monolayer boron phosphide on a polar monolayer of α-In2Se3-type Ga2Se3, 2×2 on √3×√3 cells, rotated by 30°, the polar layer strained to fit, the polar layer's dipole away from boron phosphide, which lies on its sixfold side / rev-vdW-DF2 (remark: not checked against measurements) / electrostatic potential step (vacuum above minus below) -0.890 V
ML HfS2 atop polar ML CuInP2Se6, HfS2 on the polar layer's Cu-bearing face, √3×√3 on 1×1 cells twisted by 30°, polar layer strained to fit with its dipole pointing at the interface / rev-vdW-DF2 (remark: not checked against measurements; rough, as the gap is nearly or fully closed) / electrostatic potential step (vacuum above minus below) 0.171 V
monolayer H-MoTe2 on a polar monolayer of α-In2Se3-type Ga2Te3, 2×2 on √3×√3 cells, rotated by 30°, the polar layer strained to fit, the polar layer's dipole towards H-MoTe2, which lies on its fourfold side / rev-vdW-DF2 (remark: not checked against measurements; rough, as the gap is nearly or fully closed) / electrostatic potential step (vacuum above minus below) 0.689 V
monolayer HfSe2 on a polar monolayer of α-In2Se3-type Ga2Se3, 1×1 on 1×1 cells, the polar layer strained to fit, the polar layer's dipole towards HfSe2, which lies on its fourfold side / HSE06-D3(BJ) on r2SCAN+rVV10 geometries (remark: not checked against measurements) / electrostatic potential step (vacuum above minus below) 1.328 V